DFT results

Crystal  Space group  Case  Theory  Remark  γ_surf [J m-2]  expt.
beta-N4Si3(0001)  No. 176  film 4.4 angstroms in thickness  LDA  -  3.41  N4Si3 (phase not stated): mean surface energy 1.8 J/m² (clean powder)
Cu5Mn(001)  No. 10  film 12.7 angstroms in thickness  PBE  -  1.26  -
PdNiGe2  Pmn21  (100) surface, 3.5 Å film  PBEsol  -  1.30  -
Co2HfSi2W(010)  No. 26  film 14.1 angstroms in thickness  AM05  doubtful: it includes the strain energy of another functional's geometry  3.26  -